Computed values

Crystal  Method  Remark  Result
H_O (one H on an O site) in amorphous In-Ga-Sn oxide with In:Ga:Sn = 4:1:1  HISS  a learned potential made the glass; not checked against measurements  σ(ΔE) over sites per H for vacancy filling from H2(g), q_empty = 0, q_filled = +1, EF = E_CBM 0.50 eV; σ(ΔE) over sites per H for vacancy filling from H2(g), q_empty = +2, q_filled = +1, EF = E_CBM 0.51 eV
H-occupied O vacancy in amorphous In-Si oxide with In:Si = 14:1  HISS  a learned potential made the glass; not checked against measurements; only 6 of 12 sites gave a value  σ(ΔE) over sites per H for vacancy filling from H2(g), q_empty = 0, q_filled = +1, EF = E_CBM 0.27 eV
H-occupied O vacancy in amorphous In-W oxide with In:W = 5:1  HISS  a learned potential made the glass; not checked against measurements; only 6 of 12 sites gave a value  σ(ΔE) over sites per H for vacancy filling from H2(g), q_empty = +2, q_filled = +1, EF = E_CBM 0.33 eV
H_O (one H on an O site) in amorphous In-Si-Zn oxide with In:Si:Zn = 3:1:2  DD-PBE0  a learned potential made the glass; not checked against measurements  σ(ΔE) over sites per H for vacancy filling from H2(g), q_empty = 0, q_filled = +1, EF = E_CBM 0.60 eV; σ(ΔE) over sites per H for vacancy filling from H2(g), q_empty = +2, q_filled = +1, EF = E_CBM 0.37 eV